First-principles data

Crystal	Symmetry	Method	Remark	Electron effective mass [m0]
Pb7Se3Te4	R3m	r2SCAN	doubtful	0.20